compound, symmetry, system, method, remark, volume per atom [Å^3/atom]
Sr3Al2In4, C2/m, -, HSEsol, -, 28.2
In3GaAs4, I4/mmm, at 1.5 GPa, DFT (r2SCAN), -, 21.7
MnZnS2, P3m1, spins alternating (0001) planes, DFT (r2SCAN), -, 20.9
Sc3Ni2Al, P4/mmm, -, hybrid DFT (HSE06), -, 17.0
FeHgO, C2/m, ferromagnetic (010) planes stacked antiferromagnetically, DFT (r2SCAN), "doubtful: the cells may differ in a second way, such as a distortion that only some of them made, so their differences needn't come from the stated change", 17.8
SnBiTe3, P21/m, -, optB88-vdW, -, 36.5
InAl2N2Sb, Cm, -, PET-OMAD-S (machine-learned potential), -, 18.0
Fe2Pd5, Immm, -, EAM (force field), -, 13.9
Nb4Co4SiGe3, P-43m, -, DFT (PBEsol), -, 14.8
SrPdIn3Ga, Cm, -0.5% axial strain in the [010] direction, DFT (r2SCAN), -, 23.4
Mg4Au3Ga, R-3m, -, MS-PBEl, -, 17.8
InCuAl2O4, P-6m2, -, DFT-LDA, -, 10.5